First-principles data

amorphous SiO2 with 4.1 OH per nm², etch step (*O)Si(OH)3 + H2O(g) → *OH + Si(OH)4(g) (H2O breaking the last Si-O back bond; once the site has reacted with 2 H2O), at the Si that starts bonded to O at 1.61, O at 1.61, O at 1.63 and O at 1.65 Å, whose 1.63 Å bond breaks, 1.45 nm² cell; rev-vdW-DF2//r2SCAN+rVV10 (remark: not checked against measurements; a better way to the gas may need less; one patch of a glass that a learned potential made; one site of one small amorphous model; the surface is metastable, as it has a lower form); desorption energy of the gaseous product: 1.35 eV
hydroxylated m-HfO2 (001) surface, bridging OH density 7.6 nm⁻², etch step *Hf + *OH + HF(g) → *Hf-F + H2O(g) (HF turning OH into H2O), in-plane supercell area: 1.06 nm2; HSE06-D3(BJ)//r2SCAN+rVV10 (remark: not checked against measurements; a better way to the gas may need less); desorption energy of the gaseous product: 0.60 eV
(2×1) phase of H-covered Si(001), reaction H* + H* → H2(g) (recombinative desorption; both atoms leave one Si atom) with both atoms from the first of two neighbouring top atoms that aren't dimerised (SiH-H and GeH-H), 2.36 nm² simulation cell; ωB97M-V//r2SCAN+rVV10 (remark: not checked against measurements; includes a rearrangement after desorption); desorption energy of the gaseous product: -0.20 eV
hydrogen-passivated (2×1) reconstruction of the silicon (001) surface, outside the reaction site, reaction BH2* + H* → BH* + H2(g) (elimination from an adsorbed fragment; the group's H leaves with the other site's H) at the two atoms of one dimer (Ge-BH2 and Ge-H), 2.36 nm² simulation cell; r2SCAN+rVV10 (remark: not checked against measurements; other bonds change too; the surface rearranged as it relaxed); desorption energy of the gaseous product: 0.02 eV
amorphous Al2O3 with 7.2 OH per nm², reaction Ru(cymene)(chd) → Ru(cymene)* + chd (Ru(cymene)(chd) = (1,3-cyclohexadiene)(p-cymene)ruthenium), 1.11 nm² cell; ωB97M-V//r2SCAN+rVV10 (remark: not checked against measurements; one patch of a glass that a learned potential made; other bonds change too; the adsorbed product is no minimum; the slab has a lower form); desorption energy of the gaseous product: 1.01 eV
Mo(110) whose terrace holds 3.6 Cl atoms per nm², etch step *MoCl4 + *Cl → MoCl5(g) (the Mo is an adatom, and takes Cl from the terrace), in-plane supercell area: 1.12 nm2; rev-vdW-DF2//r2SCAN+rVV10 (remark: not checked against measurements; a structure isn't fully relaxed; its electronic state is in doubt; the open-shell product is less sure); desorption energy of the gaseous product (from its lowest adsorbed form found): 6.19 eV
Ru(0001) with 1.0 F per nm² on its terrace, etch step *RuO + *F → RuOF(g) (the Ru is an adatom, and takes F from the terrace), 1.01 nm² cell; rev-vdW-DF2//r2SCAN+rVV10 (remark: not checked against measurements; a structure isn't fully relaxed; its electronic state is in doubt; the open-shell product is less sure); desorption energy of the gaseous product: 4.99 eV; desorption energy of the gaseous product (from its lowest adsorbed form found): 5.22 eV
AlN(10-10), with one F on each top Al and one H on each top N, etch step *AlF + *N + HF(g) + H2O(g) → *AlF-F + *N-H + H2O(g) (HF splitting its H-F bond over AlF and N, with H2O as the proton's relay), 0.93 nm² cell; RPBE//r2SCAN+rVV10 (remark: not checked against measurements; a better way to the gas may need less); desorption energy of the gaseous product: 0.13 eV